Calculated properties

BBr3(ads) on Mo(111) by r²SCAN+rVV10//rev-vdW-DF2 (remark: the same calculation in rev-vdW-DF2 missed its lab check; some starts fell apart, so it may be short-lived) -> adsorption energy E_ads (negative = bound) -3.39 eV, formation energy relative to HBr(g), BH3(g) and H2(g) -5.48 eV
cyclo[CH(SiI3)CHCHCHCH] adsorbed on Si-terminated tetragonal MoSi2(112) by r²SCAN+rVV10//rev-vdW-DF2 (remark: the same calculation in rev-vdW-DF2 missed its lab check) -> adsorption energy E_ads (negative = bound) -2.24 eV, E_form using HI, SiH4, CH4 and H2 gases as references 2.25 eV
AlCl3 adsorbed on bare rutile GeO2(110), coverage 0.93 per nm², intact by HSE06-D3//r²SCAN+rVV10 (remark: not checked against measurements; depends on the slab's thickness; counts from the monomer, though the vapour can be largely dimers) -> adsorption energy (negative if bound) -2.82 eV
SiH2(CH3)2(ads) on Ni(111) by optB88-vdW//rev-vdW-DF2 (remark: the same calculation in rev-vdW-DF2 missed its lab check; some starts fell apart, so it may be short-lived) -> adsorption energy E_ads (negative = bound) -0.41 eV, formation energy relative to CH4(g), SiH4(g) and H2(g) 0.06 eV
atomic Cl adsorbed on bare cubic TaN(100), distorted, adsorbate surface density 0.65 × 10¹⁸ m⁻² by RPA@PBEsol//r²SCAN+rVV10 (remark: not checked against measurements; the thin slab distorts; the surface is metastable, as it has a lower form) -> adsorption energy (negative if bound) -3.99 eV
(3-aminopropyl)triethoxysilane adsorbed on bare TiN(100), coverage 0.56 × 10¹⁴ cm⁻², molecular state by r²SCAN+rVV10 (remark: this method missed its lab check) -> adsorption energy (negative if bound) -2.45 eV
HfI4 adsorbed on the hydrogen-terminated Si0.5Ge0.5(100) surface with a (2×1) dimer reconstruction and a single H on each dimer atom, coverage 0.82 × 10¹⁴ cm⁻², molecular state by rev-vdW-DF2//r²SCAN+rVV10 (remark: not checked against measurements; one random arrangement of the alloy) -> adsorption energy (negative if bound) -0.49 eV
HCl/(2×2)-O/Ru(0001) with a quarter monolayer of hcp-site O, coverage 0.99 × 10¹⁴ cm⁻², molecular state by RPBE (remark: not checked against measurements; at best metastable, as a reacted form is lower in r2SCAN+rVV10) -> adsorption energy (negative if bound) -0.08 eV
HfCp(NMe2)3 adsorbed on bare NiAl(110), coverage 1.08 × 10¹⁴ cm⁻², molecular state by r²SCAN+rVV10 (remark: this method missed its lab check) -> adsorption energy (negative if bound) -1.23 eV
ZrCl4 adsorbed on H-terminated Si(110), with one H on each top Si atom, coverage 0.80 × 10¹⁴ cm⁻², molecular state by rev-vdW-DF2//r²SCAN+rVV10 (remark: not checked against measurements) -> adsorption energy (negative if bound) -0.36 eV
adsorbed SiF4 on the hydroxylated (-111) surface of monoclinic ZrO2, with 4.5 bridging OH groups per nm², coverage 0.75 × 10¹⁴ cm⁻², molecular state by r²SCAN+rVV10 (remark: not checked against measurements; a bond of the surface opens) -> adsorption energy (negative if bound) -2.50 eV
SiMe(NMe2)3 adsorbed on α-cristobalite SiO2(101) with 4.9 single silanols per nm², coverage 0.61 × 10¹⁴ cm⁻², molecular state by r²SCAN+rVV10 (remark: this method missed its lab check) -> adsorption energy (negative if bound) -1.04 eV
surface-bound PH3 on aluminum-terminated θ-CuAl2(001) by optB88-vdW//rev-vdW-DF2 (remark: the same calculation in rev-vdW-DF2 missed its lab check) -> adsorption energy E_ads (negative = bound) -0.53 eV
TiCl4 adsorbed on the clean Pd(111) surface, coverage 0.95 × 10¹⁴ cm⁻², molecular state by r²SCAN+rVV10 in VASP (remark: this method missed its lab check) -> adsorption energy (negative if bound) -2.21 eV
BMe3 adsorbed on β-Si3N4(0001) with 6.0 NH2 and 6.0 NH per nm², coverage 0.67 × 10¹⁴ cm⁻², molecular state by RPBE-D3//r²SCAN+rVV10 (remark: not checked against measurements) -> adsorption energy (negative if bound) -0.87 eV
AlCl3 on fluorinated m-HfO2(001) (7.6 bridging F/nm²), coverage 0.95 × 10¹⁴ cm⁻², molecular state by RPA+rSE@PBEsol//r²SCAN+rVV10 (remark: not checked against measurements; one of several forms of this termination; counts from the monomer, though the vapour can be largely dimers; the surface is metastable, as it has a lower form) -> adsorption energy (negative if bound) -2.36 eV
Al(CH3CH(CH2)CH3)2F adsorbed on Al/Rh-terminated RhAl(110) by optB88-vdW//rev-vdW-DF2 (remark: the same calculation in rev-vdW-DF2 missed its lab check) -> adsorption energy E_ads (negative = bound) -2.23 eV, ΔE_form (ref. Al(s), CH4(g), HF(g), H2(g)) 1.30 eV
CO2 adsorption on Ge(100)-2×1 with a single Cl on each atom of every dimer, coverage 0.78 × 10¹⁴ cm⁻², molecular state by rev-vdW-DF2//r²SCAN+rVV10 (remark: not checked against measurements) -> adsorption energy (negative if bound) -0.19 eV
Ti(CH3CH(CH3)O)4 adsorbed on Si-terminated C49-TiSi2(021) (axes a < c < b) by r²SCAN+rVV10//rev-vdW-DF2 (remark: the same calculation in rev-vdW-DF2 missed its lab check) -> adsorption energy E_ads (negative = bound) -2.12 eV, ΔE_form (ref. Ti(s), CH4(g), H2O(g), H2(g)) 2.96 eV
Hhfac adsorbed on Ir(111), Hhfac: hexafluoroacetylacetone (enol) by RPBE//rev-vdW-DF2 (remark: the same calculation in rev-vdW-DF2 missed its lab check) -> adsorption energy E_ads (negative = bound) 0.38 eV, E_form using H2O, CH4, HF and H2 gases as references 11.71 eV
SiI3CH3 adsorbed on Si-terminated ZrSi2(021) (axes c < a < b) by rev-vdW-DF2 (remark: this method missed its lab check) -> adsorption energy E_ads (negative = bound) -0.81 eV, E_form using CH4, SiH4, HI and H2 gases as references -2.77 eV
OsO4 adsorbed on the clean Cu(111) surface, coverage 1.14 × 10¹⁴ cm⁻², molecular state by vdW-DF2 (remark: the same calculation in r2SCAN+rVV10 missed its lab check) -> adsorption energy (negative if bound) -0.59 eV
Ni(CO)4 on Ni/Si-terminated NiSi(111) by rev-vdW-DF2 (remark: this method missed its lab check; some starts fell apart, so it may be short-lived) -> adsorption energy E_ads (negative = bound) -1.15 eV, ΔE_form (ref. Ni(s), CH4(g), H2O(g), H2(g)) 7.01 eV
HBr adsorbed on bare W(110), coverage 0.88 per nm², intact by RPA@PBEsol//r²SCAN+rVV10 (remark: not checked against measurements; at best metastable, as a reacted form is lower in r2SCAN+rVV10) -> adsorption energy (negative if bound) -0.27 eV